DFT results

Crystal; System; Theory; Remark; Bader charge on H [e]
single H atom trapped in an O vacancy in amorphous InGaZnO4, cooled at 270 K/ps; q = 0, d(H–Zn) = 1.69 Å, d(H–In) = 1.78 Å, d_min(H···O) = 2.60 Å; r2SCAN meta-GGA; a learned potential made the glass; -0.42